Simulation summary

At the PET-OMat-S (machine-learned potential) level, SnAlY2Si2 (#12) (remark: without LO-TO splitting) shows a top optical phonon of 301 cm-1.
At the DFT-PBE level, neutral interstitial H (H(i)) in PtK2F6 (#147) (relative to the pure elements, supercell of 27 atoms) (remark: doubtful: it includes the strain energy of another functional's geometry) shows a defect formation energy of 0.4 eV.
According to DFT-PBEsol, a neutral Si vacancy (site 3 of 6) in SiGe (P3m1) (36-atom cell, Si-rich) (remark: doubtful) has a defect formation energy of 2.5 eV.
According to DFT-r2SCAN, the (001) surface plane of ε-FeSi (#198) (t_film = 6.6 Å) (remark: doubtful) has a mean distance to the nearest neighbour of 2.285 Å, a distance between the film's outermost nuclei of 5.153 Å and a shortest distance between two atoms of 2.266 Å.
According to DFT-PBEsol, the (100) surface of MoGe2 (Pnma) (6.3 Å film) has a surface energy of 2.0 J/m2.
According to MACE-MPA-0 (machine-learned potential), a neutral As-on-In antisite defect (As(In)) in InPt5As (#123) (relative to the pure elements, supercell of 28 atoms) has a defect formation energy of 1.5 eV.
According to SCAN, a Sn substitutional on Sb (Sn(Sb)) (site 2 of 3) in In6PSb5 (#164) (20% Sn-doped) (remark: doubtful: the k-mesh, or the interpolation on it, may be too coarse) has a density of states within about 0.4 eV of the Fermi level of 0.518 states/eV per atom.
According to DFT-PBE, WAl5 (P6322) has a lattice constant a of 4.910 Å and a lattice constant c of 8.887 Å.